Calculated properties

Formula; Symmetry; Functional; Calculated excess of the least direct gap over the band gap by G0W0 with spin-orbit coupling [eV]
Ba2LaBiO6; C2/m; G0W0 from r2SCAN (with r2SCAN's spin-orbit coupling added); 0.27
Ag2MgGeS4; I-4; G0W0 from r2SCAN (with r2SCAN's spin-orbit coupling added); 0.00
Mg4CdSe5; P3m1; G0W0 from r2SCAN (with r2SCAN's spin-orbit coupling added); 0.00
AuK2Sb; Cmcm, #63; G0W0 from r2SCAN (with r2SCAN's spin-orbit coupling added); 0.12
half-Heusler PdSnTi; -; G0W0 from r2SCAN (with r2SCAN's spin-orbit coupling added); 0.92
zinc blende AlSb; -; G0W0 from r2SCAN (with r2SCAN's spin-orbit coupling added); 0.53
Ag2CdSe3SiTe; Cm, #8; G0W0 from r2SCAN (with r2SCAN's spin-orbit coupling added); 0.00
cubic TeZn; -; G0W0 from r2SCAN (with r2SCAN's spin-orbit coupling added); 0.00
CuPt-ordered In0.5Ga0.5P; R3m, #160; G0W0 from r2SCAN (with r2SCAN's spin-orbit coupling added); 0.00
chalcopyrite GeMgP2; -; G0W0 from r2SCAN (with r2SCAN's spin-orbit coupling added); 0.00
ZrSiO4; I41/amd; G0W0 from r2SCAN (with r2SCAN's spin-orbit coupling added); 0.29
HfO4Sn; P2/c, #13; G0W0 from r2SCAN (with r2SCAN's spin-orbit coupling added); 0.06